Calculated properties

* TiAsCl in P3m1, #156, (0001) plane strained biaxially by +0.5%: PBE+D3(BJ) strain normal to the (0001) plane -0.213 %
* NiAs-type molybdenum mononitride in P63/mmc, #194, (0001) plane strained biaxially by +3%: PBE strain normal to the (0001) plane -1.699 %
* PbSi5C5Sn in P3m1, +0.8% biaxial strain in the (0001) plane: rev-vdW-DF2 strain normal to the (0001) plane -0.132 %
* ordered MoSSe0.25Te0.75 in P3m1, #156, (0001) plane strained biaxially by -0.5%: rev-vdW-DF2 strain normal to the (0001) plane 0.210 %
* Pt2SnS6 in P-3m1, #164, (0001) plane strained biaxially by -2%: PBE+D3(BJ) strain normal to the (0001) plane 3.106 %
* CeB3C3 in R3m, #160, (0001) plane strained biaxially by +3%: PBEsol strain normal to the (0001) plane -3.256 %
* AlIn5N6 in P3m1, #156, (0001) plane strained biaxially by -1.5%: PBE strain normal to the (0001) plane 1.019 %
* nevskite (bismuth monoselenide), (0001) plane strained biaxially by -1%: r2SCAN+D3(BJ) strain normal to the (0001) plane 1.329 %